Hf1 O4 Ti1 (space group P-1, No. 2) by HSE06 hybrid DFT -> calculated band gap 4.9 eV; vs observed: Hf1 O4 Ti1 (orthorhombic, Pbcn): optical gap = 3.42 eV (film, as deposited, indirect allowed transition, XPS Hf:Ti 0.48:0.52, optical absorption)
Cl6 Hg1 Th1 (space group R-3, No. 148) by HSE06 hybrid DFT -> calculated band gap 4.0 eV
TiMoGe4 (space group C2/m) by r2SCAN meta-GGA -> calculated band gap 0.0 eV
Au2 Cs1 Rb1 Se2 (space group Amm2, No. 38) by HSE06 hybrid DFT -> calculated band gap 2.6 eV
Co1 Ga1 Ge1 Ru1 (space group F-43m, No. 216) by r2SCAN meta-GGA -> calculated band gap 0.0 eV
F6 Na2 Ni1 Zn1 (space group P21/c, No. 14) by HSE06 hybrid DFT -> calculated band gap 6.2 eV
Bi1 Cd2 Lu1 O6 (space group R-3, No. 148) by HSE06 hybrid DFT -> calculated band gap 2.5 eV
Rb2KTl3Cl6 (space group C2/m) by HSE06 hybrid DFT -> calculated band gap 4.6 eV
In3 Ni8 Y1 (space group R3m, No. 160) by r2SCAN meta-GGA -> calculated band gap 0.0 eV
Ni2 O4 Zn1 (space group P1, No. 1) by HSE06 hybrid DFT -> calculated band gap 1.2 eV
Br7 Cl5 Sr6 (space group Amm2, No. 38) by r²SCAN+rVV10 -> calculated band gap 5.2 eV
I2 K2 Mo1 O12 U1 (space group P21/c, No. 14) by HSE06 hybrid DFT -> calculated band gap 3.9 eV
Ca1 Cu1 Pu1 Se3 (space group Cmcm, No. 63) by HSE06 hybrid DFT -> calculated band gap 1.4 eV
Cs1 Ir1 O6 W1 (space group Imma, No. 74) by HSE06 hybrid DFT -> calculated band gap 1.0 eV
Ca1 F6 Na1 Tl1 (space group P42nm, No. 102) by HSE06 hybrid DFT -> calculated band gap 5.7 eV
SrMnI4 (space group C2/m) by HSE06 hybrid DFT -> calculated band gap 3.9 eV
Br1 I1 Mg1 (space group P21/m, No. 11) by HSE06 hybrid DFT -> calculated band gap 4.6 eV
Mn4 Ti5 (space group P-3m1, No. 164) by r2SCAN meta-GGA -> calculated band gap 0.0 eV
Al1 F4 Ga1 (space group C2/m, No. 12) by HSE06 hybrid DFT -> calculated band gap 4.5 eV
Cu1 Y1 (space group Cmcm, No. 63) by r2SCAN meta-GGA -> calculated band gap 0.0 eV; vs observed: Cu1 Y1 (B2 (CsCl type), Pm-3m): band gap = 0 eV (a metal, no gap)
Be1 Cl4 Na1 Rb1 (space group P21/m, No. 11) by HSE06 hybrid DFT -> calculated band gap 6.8 eV
C2 Ge2 Hf1 Zr3 (space group P3m1, No. 156) by HSE06 hybrid DFT -> calculated band gap 0.0 eV
Au1 Hf4 Ir1 (space group P4/mmm, No. 123) by r2SCAN meta-GGA -> calculated band gap 0.0 eV
Be1 Cd1 Ge2 P4 (space group I-4, No. 82) by HSE06 hybrid DFT -> calculated band gap 1.7 eV
Gd1 H1 S2 (space group P21/m, No. 11) by r2SCAN meta-GGA -> calculated band gap 2.5 eV
Ac1 O9 Rb3 U2 (space group P-3m1, No. 164) by HSE06 hybrid DFT -> calculated band gap 3.7 eV
Ca1 N3 W1 (space group C2/m, No. 12) by HSE06 hybrid DFT -> calculated band gap 2.4 eV
Cr1 Ir2 Rh5 (space group I4/mmm, No. 139) by r2SCAN meta-GGA -> calculated band gap 0.0 eV
Fe3 W1 (space group Immm, No. 71) by HSE06 hybrid DFT -> calculated band gap 0.0 eV
padmaite (BiPdSe) by HSE06 hybrid DFT -> calculated band gap 0.0 eV; vs observed: band gap = 0 eV (a metal, no gap)
KBH4 (space group P42/nmc) by GW (G0W0 from r²SCAN) -> calculated band gap 9.8 eV
F6 Hf1 Hg3 Se2 (space group P-3m1, No. 164) by HSE06 hybrid DFT -> calculated band gap 4.4 eV